formula, space group, theory, result
Nb3TiCN3, P4mm, DFT-PBEsol, "elastic constant C33 694.9 GPa; elastic constant C44 122.4 GPa; Voigt-Reuss-Hill Poisson ratio ν_VRH 0.265; longitudinal wave velocity of the polycrystalline aggregate 8.559 km s⁻¹; speed of sound (shear waves, polycrystal) 4.840 km s⁻¹; Debye temperature (elastic) 734.9 K"
SrCa2Si, P4/mmm, DFT-HSE06, "elastic constant C33 38.44 GPa; elastic constant C44 15.75 GPa; Voigt-Reuss-Hill Poisson ratio ν_VRH 0.222; longitudinal wave velocity of the polycrystalline aggregate 4.349 km s⁻¹; speed of sound (shear waves, polycrystal) 2.599 km s⁻¹; Debye temperature (elastic) 262.3 K"
Mg2HfZrRh4, No. 123, DFT-PBEsol, "elastic constant C33 248.3 GPa; elastic constant C44 78.03 GPa; Voigt-Reuss-Hill Poisson ratio ν_VRH 0.318; longitudinal wave velocity of the polycrystalline aggregate 5.225 km s⁻¹; speed of sound (shear waves, polycrystal) 2.700 km s⁻¹; Debye temperature (elastic) 359.1 K"
Rb2HfCl6, No. 164, DFT-PBEsol, elastic constant C33 20.47 GPa; elastic constant C44 1.46 GPa; Voigt-Reuss-Hill Poisson ratio ν_VRH 0.336
LuZrTi2P2, I4mm, DFT-r2SCAN, "elastic constant C33 263.9 GPa; elastic constant C44 95.99 GPa; Voigt-Reuss-Hill Poisson ratio ν_VRH 0.236; longitudinal wave velocity of the polycrystalline aggregate 6.050 km s⁻¹; speed of sound (shear waves, polycrystal) 3.556 km s⁻¹; Debye temperature (elastic) 455.6 K"
WGa2, R-3m, DFT-PBEsol, "elastic constant C33 196.0 GPa; elastic constant C44 93.40 GPa; Voigt-Reuss-Hill Poisson ratio ν_VRH 0.359; longitudinal wave velocity of the polycrystalline aggregate 4.396 km s⁻¹; speed of sound (shear waves, polycrystal) 2.063 km s⁻¹; Debye temperature (elastic) 272.4 K"
Hf3LiAl2, P4/mmm, vdW-DF3-opt1, "elastic constant C33 77.93 GPa; elastic constant C44 39.51 GPa; Voigt-Reuss-Hill Poisson ratio ν_VRH 0.296; longitudinal wave velocity of the polycrystalline aggregate 3.684 km s⁻¹; speed of sound (shear waves, polycrystal) 1.984 km s⁻¹; Debye temperature (elastic) 249.6 K"
V3Mo5, No. 123, DFT-PBEsol, "elastic constant C33 456.6 GPa; elastic constant C44 78.69 GPa; Voigt-Reuss-Hill Poisson ratio ν_VRH 0.320; longitudinal wave velocity of the polycrystalline aggregate 6.549 km s⁻¹; speed of sound (shear waves, polycrystal) 3.370 km s⁻¹; Debye temperature (elastic) 462.4 K"
Sc3GeS2, No. 164, DFT-PBEsol, "elastic constant C33 148.0 GPa; elastic constant C44 79.07 GPa; direction-averaged ωp 3.615 eV; Drude ħω_p (ab-plane component) 3.839 eV; c-axis unscreened plasma energy 3.121 eV; product of resistivity and electron mean free path, averaged over directions 18.47 10⁻¹⁶ Ω m²"
Ca2GeI6, No. 166, rVV10, elastic constant C33 25.02 GPa; elastic constant C44 6.80 GPa; Voigt-Reuss-Hill Poisson ratio ν_VRH 0.282
NaBaTeF, No. 129, N12, "elastic constant C33 41.47 GPa; elastic constant C44 20.93 GPa; Voigt-Reuss-Hill Poisson ratio ν_VRH 0.279; longitudinal wave velocity of the polycrystalline aggregate 3.437 km s⁻¹; speed of sound (shear waves, polycrystal) 1.903 km s⁻¹; Debye temperature (elastic) 210.2 K"
ordered PtS1.75Te0.25, No. 160, DFT (LDA), "elastic constant C33 110.4 GPa; elastic constant C44 26.50 GPa; Voigt-Reuss-Hill Poisson ratio ν_VRH 0.305; longitudinal wave velocity of the polycrystalline aggregate 3.496 km s⁻¹; speed of sound (shear waves, polycrystal) 1.851 km s⁻¹; Debye temperature (elastic) 224.9 K"
K3NbO4, No. 139, DFT-r2SCAN, "elastic constant C33 80.55 GPa; elastic constant C44 30.41 GPa; Voigt-Reuss-Hill Poisson ratio ν_VRH 0.274; longitudinal wave velocity of the polycrystalline aggregate 5.900 km s⁻¹; speed of sound (shear waves, polycrystal) 3.291 km s⁻¹; Debye temperature (elastic) 431.6 K"
TiPtAl5, P4/mmm, DFT-PBEsol, "elastic constant C33 192.3 GPa; elastic constant C44 59.49 GPa; Voigt-Reuss-Hill Poisson ratio ν_VRH 0.294; longitudinal wave velocity of the polycrystalline aggregate 5.984 km s⁻¹; speed of sound (shear waves, polycrystal) 3.230 km s⁻¹; Debye temperature (elastic) 423.8 K"
La2PtMgN, No. 123, DFT-PBEsol, "elastic constant C33 167.2 GPa; elastic constant C44 44.86 GPa; Voigt-Reuss-Hill Poisson ratio ν_VRH 0.282; longitudinal wave velocity of the polycrystalline aggregate 4.361 km s⁻¹; speed of sound (shear waves, polycrystal) 2.401 km s⁻¹; Debye temperature (elastic) 289.7 K"
SrCuGa, No. 129, DFT-PBEsol, "elastic constant C33 49.27 GPa; elastic constant C44 16.90 GPa; direction-averaged ωp 4.146 eV; Drude ħω_p (ab-plane component) 4.798 eV; c-axis unscreened plasma energy 2.350 eV; product of resistivity and electron mean free path, averaged over directions 14.29 10⁻¹⁶ Ω m²"
RbSrBiBr6, No. 149, CAM-B3LYP, "elastic constant C33 8.59 GPa; elastic constant C44 4.40 GPa; Voigt-Reuss-Hill Poisson ratio ν_VRH 0.314; longitudinal wave velocity of the polycrystalline aggregate 2.042 km s⁻¹; speed of sound (shear waves, polycrystal) 1.064 km s⁻¹; Debye temperature (elastic) 100.9 K"
CdSrBiAsO6, R3, DFT-PBEsol, "elastic constant C33 201.4 GPa; elastic constant C44 50.35 GPa; Voigt-Reuss-Hill Poisson ratio ν_VRH 0.317; longitudinal wave velocity of the polycrystalline aggregate 5.402 km s⁻¹; speed of sound (shear waves, polycrystal) 2.797 km s⁻¹; Debye temperature (elastic) 395.4 K"
Ta3Pd2, No. 139, DFT-PBEsol, elastic constant C33 293.4 GPa; elastic constant C44 107.6 GPa; Voigt-Reuss-Hill Poisson ratio ν_VRH 0.351
RbNaMg2Sb2, No. 99, DFT-PBEsol, "elastic constant C33 17.40 GPa; elastic constant C44 7.87 GPa; Voigt-Reuss-Hill Poisson ratio ν_VRH 0.254; longitudinal wave velocity of the polycrystalline aggregate 3.088 km s⁻¹; speed of sound (shear waves, polycrystal) 1.772 km s⁻¹; Debye temperature (elastic) 186.4 K"
CsAgSe, No. 194, DFT-PBEsol, "elastic constant C33 39.63 GPa; elastic constant C44 13.66 GPa; Voigt-Reuss-Hill Poisson ratio ν_VRH 0.271; longitudinal wave velocity of the polycrystalline aggregate 3.098 km s⁻¹; speed of sound (shear waves, polycrystal) 1.735 km s⁻¹; Debye temperature (elastic) 183.0 K"
BaPtZn2Sn, I4mm, DFT-PBEsol, "elastic constant C33 98.33 GPa; elastic constant C44 23.66 GPa; direction-averaged ωp 4.145 eV; Drude ħω_p (ab-plane component) 4.123 eV; c-axis unscreened plasma energy 4.188 eV; product of resistivity and electron mean free path, averaged over directions 18.60 10⁻¹⁶ Ω m²"
YZnNiGe2, I-4m2, DFT-PBEsol, "elastic constant C33 198.8 GPa; elastic constant C44 59.44 GPa; direction-averaged ωp 4.018 eV; Drude ħω_p (ab-plane component) 4.290 eV; c-axis unscreened plasma energy 3.411 eV; product of resistivity and electron mean free path, averaged over directions 21.15 10⁻¹⁶ Ω m²"
LuScCu2O2Se2, No. 99, PBEsol+U+D3(BJ)-ATM, "elastic constant C33 142.7 GPa; elastic constant C44 29.29 GPa; Voigt-Reuss-Hill Poisson ratio ν_VRH 0.315; longitudinal wave velocity of the polycrystalline aggregate 4.635 km s⁻¹; speed of sound (shear waves, polycrystal) 2.411 km s⁻¹; Debye temperature (elastic) 329.5 K"
TiHfCu2Ge4, No. 99, DFT-PBEsol, "elastic constant C33 197.9 GPa; elastic constant C44 94.52 GPa; Voigt-Reuss-Hill Poisson ratio ν_VRH 0.247; longitudinal wave velocity of the polycrystalline aggregate 5.217 km s⁻¹; speed of sound (shear waves, polycrystal) 3.023 km s⁻¹; Debye temperature (elastic) 403.4 K"
V6C3N, No. 146, DFT-PBEsol, "elastic constant C33 453.3 GPa; elastic constant C44 144.0 GPa; Voigt-Reuss-Hill Poisson ratio ν_VRH 0.296; longitudinal wave velocity of the polycrystalline aggregate 8.811 km s⁻¹; speed of sound (shear waves, polycrystal) 4.745 km s⁻¹; Debye temperature (elastic) 735.1 K"
CsNaS, No. 166, DFT-PBEsol, "elastic constant C33 13.14 GPa; elastic constant C44 11.62 GPa; Voigt-Reuss-Hill Poisson ratio ν_VRH 0.292; longitudinal wave velocity of the polycrystalline aggregate 2.707 km s⁻¹; speed of sound (shear waves, polycrystal) 1.468 km s⁻¹; Debye temperature (elastic) 151.4 K"
Ga2Se5, No. 87, DFT (LDA), "elastic constant C33 99.19 GPa; elastic constant C44 20.70 GPa; Voigt-Reuss-Hill Poisson ratio ν_VRH 0.170; longitudinal wave velocity of the polycrystalline aggregate 3.427 km s⁻¹; speed of sound (shear waves, polycrystal) 2.161 km s⁻¹; Debye temperature (elastic) 247.8 K"
BaAgCuZn, No. 160, DFT-PBEsol, "elastic constant C33 67.49 GPa; elastic constant C44 11.45 GPa; direction-averaged ωp 5.049 eV; Drude ħω_p (ab-plane component) 5.734 eV; c-axis unscreened plasma energy 3.276 eV; product of resistivity and electron mean free path, averaged over directions 13.52 10⁻¹⁶ Ω m²"
Zr2RuAl3, R-3m, DFT-PBEsol, "elastic constant C33 266.3 GPa; elastic constant C44 84.79 GPa; direction-averaged ωp 3.218 eV; Drude ħω_p (ab-plane component) 2.730 eV; c-axis unscreened plasma energy 4.020 eV; product of resistivity and electron mean free path, averaged over directions 13.67 10⁻¹⁶ Ω m²"
CaHfNbIr2, I-4m2, DFT-PBEsol, "elastic constant C33 215.2 GPa; elastic constant C44 39.06 GPa; direction-averaged ωp 3.281 eV; Drude ħω_p (ab-plane component) 3.270 eV; c-axis unscreened plasma energy 3.303 eV; product of resistivity and electron mean free path, averaged over directions 18.76 10⁻¹⁶ Ω m²"
InGa3AsSb3, No. 160, DFT-PBEsol, "elastic constant C33 104.0 GPa; elastic constant C44 25.02 GPa; Voigt-Reuss-Hill Poisson ratio ν_VRH 0.275; estimated Vickers hardness (empirical correlation) 4.088 GPa; longitudinal wave velocity of the polycrystalline aggregate 3.964 km s⁻¹; speed of sound (shear waves, polycrystal) 2.207 km s⁻¹"